Calculated properties

With DFT (PBEsol), we obtain for In2Zn5 in R-3m (keeping the In2Si5 lattice) (remark: doubtful) an electronic density of states near the Fermi level (within about 0.2 eV) of 0.328 states/eV per atom.

With TASK, we obtain for alpha-Ta2C (under biaxial strain of +3% in the (11-20) plane) an electronic density of states near the Fermi level (within about 0.2 eV) of 0.199 states/eV per atom.